Formula; System; Functional; Remark; Bond dissociation energy (BDE) at 0 K [eV]
gas-phase dissociation InH2(tBu) → InH2 + tBu; -; B2GP-PLYP-D3(BJ)//ωB97X-D3(BJ); not checked against measurements; 2.24
gas-phase dissociation TaEtCl → TaCl + C2H5; -; ωB97M-V//ωB97X-D3(BJ); "not checked against measurements; a ground state's spin is unsure"; 3.17
gas-phase dissociation InCl3(NMe3) → InCl3 + NMe3; -; r2SCAN-D4//ωB97X-D3(BJ); not checked against measurements; 1.55
gas-phase dissociation pyrimidine → C4H3N2 (SMILES [c]1cncnc1) + H; -; r2SCAN-D4//ωB97X-D3(BJ); not checked against measurements; 4.61
gas-phase dissociation MoMeF5 → MoMeF4 + F; -; CCSD(T)//ωB97X-D3(BJ); "not checked against measurements; some of this molecule's thresholds have a large triples correction"; 3.21
gas-phase dissociation GeMe3(OCH2CF3) → GeMe3 + OCH2CF3; -; ωB97M-V//ωB97X-D3(BJ); not checked against measurements; 4.17
gas-phase dissociation AcOMe → CH3OC(O)CH2 + H; parent molecule: methyl acetate; r2SCAN-D4//ωB97X-D3(BJ); not checked against measurements; 3.95
CrO2Cl → CrOCl + O (gas phase); -; ωB97M-V//ωB97X-D3(BJ); "not checked against measurements; unsure, as CCSD(T) disagrees"; 4.17
the gas-phase dissociation HfCl4(py) → HfCl4 + pyridine; py: pyridine; ωB97M-V//ωB97X-D3(BJ); not checked against measurements; 1.02
SiH(CF3) → Si(CF3) + H (gas phase); -; CCSD(T)//ωB97X-D3(BJ); not checked against measurements; 3.27
the gas-phase dissociation CFBrI → CFBr + I; -; r2SCAN-D4//ωB97X-D3(BJ); not checked against measurements; 1.55
SbHF2 → SbHF + F (gas phase); -; B2GP-PLYP-D3(BJ)//ωB97X-D3(BJ); not checked against measurements; 4.61
reaction ZrF2(OH)2(g) → ZrF2(OH)(g) + OH(g); -; r2SCAN-D4//ωB97X-D3(BJ); not checked against measurements; 5.36
gas-phase dissociation SiH2(SMe) → SiH(SMe) + H; -; r2SCAN-D4//ωB97X-D3(BJ); not checked against measurements; 2.41
ScCl3(NH3) → ScCl2(NH3) + Cl (gas phase); -; ωB97M-V//ωB97X-D3(BJ); not checked against measurements; 5.23
reaction ZrCl4(C2H4)(g) → ZrCl4(g) + C2H4(g); -; r2SCAN-D4//ωB97X-D3(BJ); not checked against measurements; 0.19